Computed values

| Compound | Space group | System | Method | Remark | Result |
|---|---|---|---|---|---|
| Sc3ZnAl3Si2 | P-62m | (10-10) facet, 17.4 Å film | HISS | doubtful: it includes the strain energy of another functional's geometry | specific surface energy 1.3 J/m2 |
| Ga4Se3S | C2/m | sheet, 1 layer | rVV10 | - | cleavage energy 0.3 J/m2 |
| PdAu5In2 | Pbam | - | r2SCAN | - | density of states within about 0.4 eV of the Fermi energy 0.340 states/eV per atom |
| RhSbS3 | P21/m | atomically thin sheet, 1 layer | r2SCAN+D3(BJ) | - | mean NN distance 2.428 Å; out-of-plane distance between the outermost atoms 6.104 Å; unit-cell parameter a 3.633 Å; b 6.309 Å |